scalar-relativistic r2SCAN predicts that an isolated pair of neutral Ga and Nb atoms (lowest electronic state found, head-on collision, by centre-of-mass energy) (remark: not checked against measurements) has an internuclear separation at closest approach for E = 1 eV of 1.940 angstrom, an internuclear separation at closest approach for E = 3 eV of 1.822 angstrom, an internuclear separation at closest approach for E = 10 eV of 1.602 angstrom, an internuclear separation at closest approach for E = 30 eV of 1.359 angstrom, an internuclear separation at closest approach for E = 100 eV of 1.078 angstrom and an internuclear separation at closest approach for E = 300 eV of 0.833 angstrom.

scalar-relativistic LDA gives an isolated pair of neutral Pt and Au atoms (lowest electronic state found, head-on collision, by centre-of-mass energy) (remark: not checked against measurements) an internuclear separation at closest approach for E = 300 eV of 1.027 angstrom, an internuclear separation at closest approach for E = 1000 eV of 0.786 angstrom and an internuclear separation at closest approach for E = 3000 eV of 0.593 angstrom.

scalar-relativistic ωB97M-V gives the isolated neutral H–Ti diatomic system (head-on approach along the lowest potential curve found, at the stated c.m. energy) (remark: not checked against measurements) an internuclear separation at closest approach for E = 1000 eV of 0.1412 angstrom and an internuclear separation at closest approach for E = 3000 eV of 0.0678 angstrom.

scalar-relativistic Hartree-Fock predicts that an isolated pair of neutral Sr and Ta atoms (lowest electronic state found, head-on collision, by centre-of-mass energy) (remark: not checked against measurements; lacks spin-orbit coupling, which matters here) has an internuclear separation at closest approach for E = 1 eV of 2.486 angstrom, an internuclear separation at closest approach for E = 3 eV of 2.173 angstrom, an internuclear separation at closest approach for E = 10 eV of 1.814 angstrom, an internuclear separation at closest approach for E = 30 eV of 1.514 angstrom and an internuclear separation at closest approach for E = 100 eV of 1.202 angstrom.

scalar-relativistic Hartree-Fock gives the isolated neutral In–Pb diatomic system (head-on approach along the lowest potential curve found, at the stated c.m. energy) (remark: not checked against measurements; lacks spin-orbit coupling, which matters here) an internuclear separation at closest approach for E = 1 eV of 2.282 angstrom, an internuclear separation at closest approach for E = 3 eV of 2.126 angstrom, an internuclear separation at closest approach for E = 10 eV of 1.863 angstrom, an internuclear separation at closest approach for E = 30 eV of 1.586 angstrom and an internuclear separation at closest approach for E = 100 eV of 1.295 angstrom.

scalar-relativistic LDA gives the isolated neutral Mn–Sn diatomic system (head-on approach along the lowest potential curve found, at the stated c.m. energy) (remark: not checked against measurements) an internuclear separation at closest approach for E = 1 eV of 1.865 angstrom, an internuclear separation at closest approach for E = 3 eV of 1.777 angstrom, an internuclear separation at closest approach for E = 10 eV of 1.598 angstrom, an internuclear separation at closest approach for E = 30 eV of 1.374 angstrom, an internuclear separation at closest approach for E = 100 eV of 1.102 angstrom and an internuclear separation at closest approach for E = 300 eV of 0.846 angstrom.

scalar-relativistic Hartree-Fock predicts that the isolated neutral N–Cr diatomic system (head-on approach along the lowest potential curve found, at the stated c.m. energy) (remark: not checked against measurements) has an internuclear separation at closest approach for E = 3000 eV of 0.2168 angstrom.

scalar-relativistic ωB97M-V predicts that the isolated neutral Sb–La diatomic system (head-on approach along the lowest potential curve found, at the stated c.m. energy) (remark: not checked against measurements) has an internuclear separation at closest approach for E = 1 eV of 2.176 angstrom, an internuclear separation at closest approach for E = 3 eV of 2.087 angstrom, an internuclear separation at closest approach for E = 10 eV of 1.896 angstrom, an internuclear separation at closest approach for E = 30 eV of 1.636 angstrom, an internuclear separation at closest approach for E = 100 eV of 1.306 angstrom and an internuclear separation at closest approach for E = 300 eV of 1.016 angstrom.

scalar-relativistic Hartree-Fock gives the isolated neutral Li–Ba diatomic system (head-on approach along the lowest potential curve found, at the stated c.m. energy) (remark: not checked against measurements) an internuclear separation at closest approach for E = 1 eV of 2.522 angstrom, an internuclear separation at closest approach for E = 3 eV of 1.940 angstrom, an internuclear separation at closest approach for E = 10 eV of 1.494 angstrom, an internuclear separation at closest approach for E = 30 eV of 1.153 angstrom, an internuclear separation at closest approach for E = 100 eV of 0.806 angstrom and an internuclear separation at closest approach for E = 300 eV of 0.562 angstrom.

scalar-relativistic LDA gives an isolated pair of neutral Sr and Hf atoms (lowest electronic state found, head-on collision, by centre-of-mass energy) (remark: not checked against measurements) an internuclear separation at closest approach for E = 300 eV of 0.931 angstrom, an internuclear separation at closest approach for E = 1000 eV of 0.688 angstrom and an internuclear separation at closest approach for E = 3000 eV of 0.509 angstrom.

scalar-relativistic MP2 predicts that the isolated neutral Co–Hg diatomic system (head-on approach along the lowest potential curve found, at the stated c.m. energy) (remark: not checked against measurements; less sure, as one determinant describes the pair poorly) has an internuclear separation at closest approach for E = 30 eV of 1.416 angstrom, an internuclear separation at closest approach for E = 100 eV of 1.129 angstrom and an internuclear separation at closest approach for E = 300 eV of 0.884 angstrom.

scalar-relativistic MP2 gives an isolated pair of neutral Hf and Pt atoms (lowest electronic state found, head-on collision, by centre-of-mass energy) (remark: not checked against measurements; lacks spin-orbit coupling, which matters here; far from CCSD(T), as second order isn't enough) an internuclear separation at closest approach for E = 1 eV of 1.710 angstrom, an internuclear separation at closest approach for E = 3 eV of 1.673 angstrom and an internuclear separation at closest approach for E = 10 eV of 1.577 angstrom.

scalar-relativistic MP2 gives the isolated neutral Kr–Mo diatomic system (head-on approach along the lowest potential curve found, at the stated c.m. energy) (remark: not checked against measurements; less sure, as one determinant describes the pair poorly) an internuclear separation at closest approach for E = 3 eV of 2.109 angstrom.

scalar-relativistic MP2 gives an isolated pair of neutral Sc and Ir atoms (lowest electronic state found, head-on collision, by centre-of-mass energy) (remark: not checked against measurements; lacks spin-orbit coupling, which matters here; far from CCSD(T), as second order isn't enough) an internuclear separation at closest approach for E = 1 eV of 1.525 angstrom, an internuclear separation at closest approach for E = 3 eV of 1.492 angstrom and an internuclear separation at closest approach for E = 10 eV of 1.406 angstrom.

scalar-relativistic PBE0 gives the isolated neutral Rb–Bi diatomic system (head-on approach along the lowest potential curve found, at the stated c.m. energy) (remark: not checked against measurements) an internuclear separation at closest approach for E = 300 eV of 0.991 angstrom, an internuclear separation at closest approach for E = 1000 eV of 0.733 angstrom and an internuclear separation at closest approach for E = 3000 eV of 0.530 angstrom.

scalar-relativistic r2SCAN gives the isolated neutral N–Ca diatomic system (head-on approach along the lowest potential curve found, at the stated c.m. energy) (remark: not checked against measurements) an internuclear separation at closest approach for E = 3000 eV of 0.2058 angstrom.

scalar-relativistic CCSD(T) predicts that an isolated pair of neutral Be and I atoms (lowest electronic state found, head-on collision, by centre-of-mass energy) (remark: not checked against measurements) has an internuclear separation at closest approach for E = 1000 eV of 0.3783 angstrom and an internuclear separation at closest approach for E = 3000 eV of 0.2352 angstrom.

scalar-relativistic r2SCAN predicts that the isolated neutral Hf–Ir diatomic system (head-on approach along the lowest potential curve found, at the stated c.m. energy) (remark: not checked against measurements; lacks spin-orbit coupling, which matters here) has an internuclear separation at closest approach for E = 1 eV of 1.683 angstrom, an internuclear separation at closest approach for E = 3 eV of 1.647 angstrom, an internuclear separation at closest approach for E = 10 eV of 1.552 angstrom, an internuclear separation at closest approach for E = 30 eV of 1.405 angstrom and an internuclear separation at closest approach for E = 100 eV of 1.192 angstrom.

scalar-relativistic MP2 predicts that the isolated neutral Mg–Ta diatomic system (head-on approach along the lowest potential curve found, at the stated c.m. energy) (remark: not checked against measurements; lacks spin-orbit coupling, which matters here) has an internuclear separation at closest approach for E = 3 eV of 1.989 angstrom, an internuclear separation at closest approach for E = 10 eV of 1.637 angstrom, an internuclear separation at closest approach for E = 30 eV of 1.314 angstrom and an internuclear separation at closest approach for E = 100 eV of 1.016 angstrom.

scalar-relativistic MP2 predicts that the isolated neutral Fe–Ni diatomic system (head-on approach along the lowest potential curve found, at the stated c.m. energy) (remark: not checked against measurements; less sure, as one determinant describes the pair poorly; far from CCSD(T), as second order isn't enough) has an internuclear separation at closest approach for E = 1 eV of 1.561 angstrom and an internuclear separation at closest approach for E = 3 eV of 1.485 angstrom.

scalar-relativistic LDA predicts that the isolated neutral Sr–Bi diatomic system (head-on approach along the lowest potential curve found, at the stated c.m. energy) (remark: not checked against measurements) has an internuclear separation at closest approach for E = 300 eV of 0.993 angstrom, an internuclear separation at closest approach for E = 1000 eV of 0.737 angstrom and an internuclear separation at closest approach for E = 3000 eV of 0.533 angstrom.

scalar-relativistic Hartree-Fock predicts that an isolated pair of neutral Na and Sb atoms (lowest electronic state found, head-on collision, by centre-of-mass energy) (remark: not checked against measurements) has an internuclear separation at closest approach for E = 1 eV of 2.311 angstrom, an internuclear separation at closest approach for E = 3 eV of 2.043 angstrom, an internuclear separation at closest approach for E = 10 eV of 1.646 angstrom, an internuclear separation at closest approach for E = 30 eV of 1.298 angstrom, an internuclear separation at closest approach for E = 100 eV of 1.002 angstrom and an internuclear separation at closest approach for E = 300 eV of 0.760 angstrom.

scalar-relativistic LDA predicts that a free pair of neutral silver atoms (head-on approach along the lowest potential curve found, at the stated c.m. energy) (remark: not checked against measurements) has an internuclear separation at closest approach for E = 1 eV of 1.936 angstrom, an internuclear separation at closest approach for E = 3 eV of 1.851 angstrom, an internuclear separation at closest approach for E = 10 eV of 1.681 angstrom, an internuclear separation at closest approach for E = 30 eV of 1.470 angstrom, an internuclear separation at closest approach for E = 100 eV of 1.201 angstrom and an internuclear separation at closest approach for E = 300 eV of 0.947 angstrom.

scalar-relativistic MP2 gives an isolated pair of neutral Kr and Ir atoms (lowest electronic state found, head-on collision, by centre-of-mass energy) (remark: not checked against measurements; lacks spin-orbit coupling, which matters here) an internuclear separation at closest approach for E = 1 eV of 2.100 angstrom, an internuclear separation at closest approach for E = 3 eV of 1.917 angstrom, an internuclear separation at closest approach for E = 10 eV of 1.681 angstrom, an internuclear separation at closest approach for E = 30 eV of 1.444 angstrom and an internuclear separation at closest approach for E = 100 eV of 1.177 angstrom.

scalar-relativistic PBE0 predicts that the isolated neutral Xe–Bi diatomic system (head-on approach along the lowest potential curve found, at the stated c.m. energy) (remark: not checked against measurements) has an internuclear separation at closest approach for E = 300 eV of 1.070 angstrom, an internuclear separation at closest approach for E = 1000 eV of 0.798 angstrom and an internuclear separation at closest approach for E = 3000 eV of 0.583 angstrom.

scalar-relativistic PBE0 gives the isolated neutral Al–Nb diatomic system (head-on approach along the lowest potential curve found, at the stated c.m. energy) (remark: not checked against measurements) an internuclear separation at closest approach for E = 1000 eV of 0.510 angstrom and an internuclear separation at closest approach for E = 3000 eV of 0.3366 angstrom.

scalar-relativistic CCSD(T) predicts that the isolated neutral O–Co diatomic system (head-on approach along the lowest potential curve found, at the stated c.m. energy) (remark: not checked against measurements) has an internuclear separation at closest approach for E = 1 eV of 1.255 angstrom, an internuclear separation at closest approach for E = 3 eV of 1.205 angstrom, an internuclear separation at closest approach for E = 10 eV of 1.096 angstrom, an internuclear separation at closest approach for E = 30 eV of 0.937 angstrom, an internuclear separation at closest approach for E = 100 eV of 0.724 angstrom and an internuclear separation at closest approach for E = 300 eV of 0.549 angstrom.

scalar-relativistic PBE0 gives the isolated neutral Mo–Ru diatomic system (head-on approach along the lowest potential curve found, at the stated c.m. energy) (remark: not checked against measurements) an internuclear separation at closest approach for E = 1000 eV of 0.679 angstrom and an internuclear separation at closest approach for E = 3000 eV of 0.4811 angstrom.

scalar-relativistic PBE0 gives an isolated pair of neutral Ni and I atoms (lowest electronic state found, head-on collision, by centre-of-mass energy) (remark: not checked against measurements) an internuclear separation at closest approach for E = 1000 eV of 0.629 angstrom and an internuclear separation at closest approach for E = 3000 eV of 0.4529 angstrom.

scalar-relativistic ωB97M-V gives the isolated neutral Ne–Ru diatomic system (head-on approach along the lowest potential curve found, at the stated c.m. energy) (remark: not checked against measurements) an internuclear separation at closest approach for E = 1000 eV of 0.4789 angstrom and an internuclear separation at closest approach for E = 3000 eV of 0.3133 angstrom.

scalar-relativistic ωB97M-V predicts that the isolated neutral Na–La diatomic system (head-on approach along the lowest potential curve found, at the stated c.m. energy) (remark: not checked against measurements) has an internuclear separation at closest approach for E = 1000 eV of 0.524 angstrom and an internuclear separation at closest approach for E = 3000 eV of 0.352 angstrom.

scalar-relativistic CCSD(T) predicts that the isolated neutral H–Co diatomic system (head-on approach along the lowest potential curve found, at the stated c.m. energy) (remark: not checked against measurements) has an internuclear separation at closest approach for E = 3 eV of 0.958 angstrom, an internuclear separation at closest approach for E = 10 eV of 0.789 angstrom, an internuclear separation at closest approach for E = 30 eV of 0.608 angstrom, an internuclear separation at closest approach for E = 100 eV of 0.4223 angstrom, an internuclear separation at closest approach for E = 300 eV of 0.2818 angstrom and an internuclear separation at closest approach for E = 1000 eV of 0.1547 angstrom.